Computed values

V3Mo2Cr4 (space group P-3m1) was studied in PBEsol, where its bulk modulus equals 253 GPa.